Simulation summary

compound & case & theory & remark & Rice-Wang change in work of separation per solute atom, solute at its most stable site on either fracture surface (negative if embrittling) [eV] \\
\hline
S-for-Ni substitution at the Σ11 (113)[1$\bar{1}$0] symmetric tilt grain boundary in cubic fluorite-type NiSi$_2$ & one impurity atom per 0.72 nm² & DFT (PBEsol) & not checked against measurements & -1.91 \\